Calculated properties

formula	space group	functional	V/N [Å³ per atom]
SrAsH	R3m, No. 160	SCAN+rVV10	22.1